DFT results

EAM (force field) gives Ni$_2$Cu$_3$ in R-3m, #166 a frequency of the lowest Γ-point optical mode (negative values denote imaginary frequencies) of 73.67 cm⁻¹.
vdW-DF3-opt2 gives CsZnAs in P-6m2, #187 a frequency of the lowest Γ-point optical mode (negative values denote imaginary frequencies) of 61.54 cm⁻¹.
PBEsol predicts that PtTiGeSi in Pmn2$_1$, #31 has a frequency of the lowest Γ-point optical mode (negative values denote imaginary frequencies) of 85.04 cm⁻¹, a dimensionless electron–phonon coupling λ$_{el}$-ph of 0.281 and an electronic MFP λ$_e$ (T = 300 K) of 5.369 nm.
LDA predicts that TiZn$_2$Si in P4/mmm, #123 (under biaxial strain of -2% in the (001) plane) has a frequency of the lowest Γ-point optical mode (negative values denote imaginary frequencies) of 160.8 cm⁻¹.
PBEsol gives Nb$_3$Ta$_2$Mo$_4$ in P-3m1, #164 a frequency of the lowest Γ-point optical mode (negative values denote imaginary frequencies) of 107.9 cm⁻¹, a basal-plane ρ$_e$-ph at 300 K of 7.187 μΩ cm, an e-ph resistivity at 300 K (I ∥ c) of 8.046 μΩ cm, a dimensionless electron–phonon coupling λ$_{el}$-ph of 0.341 and an electronic MFP λ$_e$ (T = 300 K) of 11.68 nm.
rVV10 predicts that Ti$_2$HgCl$_4$ in C2/m, #12 (external pressure of 1.5 GPa) has a frequency of the lowest Γ-point optical mode (negative values denote imaginary frequencies) of 15.92 cm⁻¹.
MACE-MPA-0 (machine-learned potential) gives Hf2N2Se in Immm a frequency of the lowest Γ-point optical mode (negative values denote imaginary frequencies) of 32.35 cm⁻¹.
EAM (force field) predicts that CoNiAg$_4$ in P4/mmm, #123 has a frequency of the lowest Γ-point optical mode (negative values denote imaginary frequencies) of 64.86 cm⁻¹.
r²SCAN gives Sr2Ni2Ru2Si3Ge in C2 (+1.5% biaxial strain in the (001) plane) a frequency of the lowest Γ-point optical mode (negative values denote imaginary frequencies) of 113.1 cm⁻¹.
PBEsol gives In$_3$Al$_2$P$_2$Sb$_3$ in R3m, #160 (uniaxial strain ε = +1.5% along [1-100]) a frequency of the lowest Γ-point optical mode (negative values denote imaginary frequencies) of 25.58 cm⁻¹.
r²SCAN gives ScGa$_2$AlN$_4$ in Pmm2, #25 a frequency of the lowest Γ-point optical mode (negative values denote imaginary frequencies) of 143.6 cm⁻¹, a mean clamped-ion dielectric constant of 5.513 and a n$_{avg}$ (long-wavelength limit, mean over directions) of 2.348.
HSE06 predicts that Hf$_2$Pd$_3$Ag in P4mm, #99 (+1% uniaxial deformation along [001], cell otherwise fixed) has a frequency of the lowest Γ-point optical mode (negative values denote imaginary frequencies) of 75.71 cm⁻¹.